First-principles data

formula & space group & system & method & local spin population from Voronoi analysis [electrons] \\
\hline
silicon (Si) & - & $\mathrm{N_{Si}}$ center, charge 0, spin 1/2, about C3v symmetry, nucleus: Si with 3 Si at 2.32 Å, with the most spin & r2SCAN on HSE06 geometries & 0.538 \\
monoclinic hafnia & No. 14 & $\mathrm{Cu_{i}}$ center, charge +2, spin 1/2, about Ci symmetry, nucleus: Hf with 7 O at 2.04 to 2.23 Å and 1 Cu at 2.55 Å, 2.55 Å from the atom with the most spin, mean of 2 alike & DD-PBE0 on HSE06 geometries & -0.005 \\
4H-SiC & P63mc & Mn on Si's site, 4H polytype, charge -1, spin 2, on the quasi-cubic site of Si, about Cs symmetry, nucleus: Si with 4 C at 1.83 to 1.90 Å, 3.09 Å from the atom with the most spin, mean of 2 alike, the lower in isotropic coupling's size of 2 such & PBEsol on HSE06 geometries & 0.025 \\